Simulation summary

Within r2SCAN meta-GGA, O on Sb's site in Al8SbAs7 (F-43m) (an ordered alloy) is found to have a unpaired electrons (charge +1) of 0.0, a unpaired electrons (charge 0) of 1 and a unpaired electrons (charge -1) of 0.0.
Within r2SCAN meta-GGA, substitutional B on the O site in α-aluminum(III) oxide (R-3c) is found to have a unpaired electrons (charge +4) of 1.
Within r2SCAN+rVV10, substitutional Na on the Zn site in ordered Mg0.5Zn0.5Se (P-4m2) (atomically ordered alloy) is found to have a unpaired electrons (charge 0) of 1 and a unpaired electrons (charge -1) of 0.0.
Within r2SCAN meta-GGA, substitutional Pb on the Al site in ordered In0.25Al0.75As (P-43m) (atomically ordered alloy) is found to have a unpaired electrons (charge +1) of 0.0, a unpaired electrons (charge 0) of 1, a unpaired electrons (charge -1) of 0.0 and a local moment on the Pb atom (charge 0, in its PAW sphere) of 0.10 μB.